DFT results

a-In<sub>2</sub>O<sub>3</sub>, In atom (bonded to 6 O at 2.13 to 2.23 Å) (the higher in coupling of 2 such), quenched sample no. 6, free of defects by HSE06 on r²SCAN geometries (remark: such values missed their lab check, which had only other elements; a learned potential made the glass) → ¹¹⁵In nuclear quadrupole coupling constant (C_Q) 161 MHz